α-cristobalite SiO2(101) with 4.9 single silanols per nm², band of the bend of OH bonded to Si (mixed with the motion of the slab's own bonds; Si-O stretch of OH bonded to Si; the lower in wavenumber of 2 such; 2 modes per cell) at the reacting site before the step O-HfCl3* + MeNH2 → O-HfCl2(NHMe)* + HCl (earlier: HfCl4 binds at O-H and loses Cl as HCl), 1.6 nm² cell; r²SCAN+rVV10 (remark: less sure, as it couples to atoms that were held); contribution of the assigned motion to the band 65 %
hydroxylated α-Al2O3(0001), with 15.3 bridging OH per nm², band of the Hf-O stretch of OH bonded to Hf (mixed with the motion of the slab's own bonds; 3 modes per cell) at the reacting site before the step O-H* + O-Hf(OH)3* → (O)2Hf(OH)2* + H2O (earlier: HfCl4 binds at O-H and loses Cl as HCl, then H2O replaces the grafted group's Cl with OH, releasing HCl (three times)), 1.4 nm² cell; r²SCAN+rVV10 (remark: less sure, as it couples to atoms that were held); contribution of the assigned motion to the band 29 %